[WC] (1 0 0)-oriented RbO2F2 surface [C2/m, monoclinic], 10.0 Å thick film: workfunction = 5.9 eV